{"compound": "c-Si", "system": "Sc substitutional, charge 0, spin 1/2, about Cs symmetry, nucleus: Si with 4 Si at 2.32 to 2.36 Å, 2.32 Å from the atom with the most spin, mean of 2 alike", "method": "DD-PBE0 on HSE06 geometries", "remark": "sensitive to the k-mesh; rough, as it's sensitive to the k-mesh; the isotropic part lacks core polarization", "²⁹Si isotropic hf coupling (A_xx + A_yy + A_zz)/3 [MHz]": 3.65, "²⁹Si dipolar hyperfine coupling T (A∥ = a_iso + 2T) [MHz]": -2.75}
{"compound": "alpha-quartz SiO2", "space_group": "P3221", "system": "interstitial H next to interstitial O, charge 0, spin 1/2, about C1 symmetry, nucleus: Si with 5 O at 1.63 to 1.95 Å, 1.95 Å from the atom with the most spin", "method": "PBEsol on HSE06 geometries", "remark": "the isotropic part lacks core polarization", "²⁹Si isotropic hf coupling (A_xx + A_yy + A_zz)/3 [MHz]": 17.8, "²⁹Si dipolar hyperfine coupling T (A∥ = a_iso + 2T) [MHz]": -0.61}